DFT results

[r²SCAN+rVV10] ZrO2 in the tetragonal P42/nmc structure with Al replacing 12.5% of the cations, charge-balanced by vacancies on 3.12% of the O sites, on a (001) polar-phase template at +2% epitaxial strain, in its own energetically favored orientation, one Zr28Al4O62 quasirandom configuration (remark: not checked against measurements; the tetragonal cell is distorted, and is tetragonal only on average): average high-frequency dielectric constant ε∞ = 4.70
[PBEsol] polar orthorhombic HfO2 (space group Pca2_1) with 12.5% of the cations replaced by La and 6.25% of the anions replaced by F, zero external stress, random alloy modelled by one Hf28La4O60F4 SQS (remark: not checked against measurements): average high-frequency dielectric constant ε∞ = 4.96
[r²SCAN+rVV10] Ag-doped monoclinic HfO2 (P21/c) with Ag on 6.25% of cation sites and charge-compensating vacancies on 4.69% of O sites, zero external stress, random alloy modelled by one Hf30Ag2O61 SQS (remark: not checked against measurements): average high-frequency dielectric constant ε∞ = 4.58
[r²SCAN+rVV10] monoclinic (P21/c) HfO2 with Y on 12.5% of the cation sites and Mo on 6.25% of the cation sites, stress-free, one quasi-random Hf26Y4Mo2O64 cell (remark: not checked against measurements): average high-frequency dielectric constant ε∞ = 4.79
[PBEsol] HfO2 in the tetragonal P42/nmc structure with S substituted on 1.56% of the anion sites, supercell of Hf32O63S, σij = 0 for all components (remark: not checked against measurements; the tetragonal cell is distorted, and is tetragonal only on average; the cell is held, and may deform if free): average high-frequency dielectric constant ε∞ = 5.10
[PBEsol] Hf0.25Zr0.75O2 in the tetragonal P42/nmc structure with Ba replacing 3.12% of the cations, charge-balanced by vacancies on 1.56% of the O sites, zero external stress, random alloy modelled by one Zr24Hf7BaO63 SQS (remark: not checked against measurements; the tetragonal cell is distorted, and is tetragonal only on average): average high-frequency dielectric constant ε∞ = 5.44
[HSE06] monoclinic P21/c Hf0.5Zr0.5O2 co-doped with Sc (12.5%) and Mo (6.25%) on the cation sublattice, zero external stress, random alloy modelled by one Hf13Zr13Sc4Mo2O64 SQS (remark: not checked against measurements): average high-frequency dielectric constant ε∞ = 4.53
[r²SCAN+rVV10] La- and Mo-codoped o-Hf0.5Zr0.5O2 (Pca2₁), La at 12.5% and Mo at 6.25% of the cation sublattice, zero external stress, random alloy modelled by one Hf13Zr13La4Mo2O64 SQS (remark: not checked against measurements): average high-frequency dielectric constant ε∞ = 5.01
[r²SCAN+rVV10] tetragonal (P42/nmc) HfO2 co-doped with 6.25 at.% Y and 6.25 at.% V (cation basis), zero external stress, random alloy modelled by one Hf28Y2V2O64 SQS (remark: not checked against measurements; the tetragonal cell is distorted, and is tetragonal only on average): average high-frequency dielectric constant ε∞ = 4.83
[HSE06] tetragonal (P42/nmc) ZrO2 with Y on 3.12% of the cation sites, Gd on 3.12% of the cation sites and compensating vacancies on 1.56% of the O sites, stress-free, one quasi-random Zr30YGdO63 cell (remark: not checked against measurements): average high-frequency dielectric constant ε∞ = 4.68
[r²SCAN+rVV10] m-HfO2 in P21/c with Se replacing anions on 6.25% of anion sites, supercell of Hf32O60Se4, σij = 0 for all components (remark: not checked against measurements): average high-frequency dielectric constant ε∞ = 5.07
[r²SCAN] tetragonal (P42/nmc) Hf0.5Zr0.5O2 with Gd on 12.5% of the cation sites, Si on 6.25% of the cation sites and compensating vacancies on 3.12% of the O sites, stress-free, one quasi-random Hf13Zr13Gd4Si2O62 cell (remark: not checked against measurements; the tetragonal cell is distorted, and is tetragonal only on average): average high-frequency dielectric constant ε∞ = 4.69